First-principles data

Hf4Pt4Zn3Cd [P-1], +1.2% biaxial strain in the (010) plane
functional: r2SCAN meta-GGA
lattice parameter along the a axis: 5.024 Å
lattice parameter b: 6.865 Å
c-axis lattice parameter: 6.999 Å
mass per unit volume: 14.15 g cm⁻³
⟨d_NN⟩: 2.682 Å
minimum distance from Zn to its nearest neighbors: 2.602 Å

wurtzite indium(III) arsenide [P63mc]
functional: r2SCAN meta-GGA
lattice parameter along the a axis: 4.311 Å
c-axis lattice parameter: 7.083 Å
mass per unit volume: 5.527 g cm⁻³
⟨d_NN⟩: 2.643 Å
minimum distance from As to its nearest neighbors: 2.643 Å
first-shell As bond distance (max.): 2.652 Å
experiment: a = 4.274 Å (wurtzite); InAs (zincblende, F-43m): density 5.667 g/cm³

Sr3AsClBr2 [P4/mmm]
functional: HSE06 hybrid DFT
lattice parameter along the a axis: 6.175 Å
c-axis lattice parameter: 6.283 Å
mass per unit volume: 3.695 g cm⁻³
⟨d_NN⟩: 3.088 Å
minimum distance from Cl to its nearest neighbors: 3.088 Å
first-shell Cl bond distance (max.): 3.088 Å

Ba2Au4Zn3Ga [P-4m2], biaxial ε_∥ = +4.5%, (001) plane
functional: r2SCAN meta-GGA
lattice parameter along the a axis: 4.955 Å
c-axis lattice parameter: 9.608 Å
mass per unit volume: 9.349 g cm⁻³
⟨d_NN⟩: 2.818 Å
minimum distance from Ba to its nearest neighbors: 3.408 Å
first-shell Ba bond distance (max.): 3.770 Å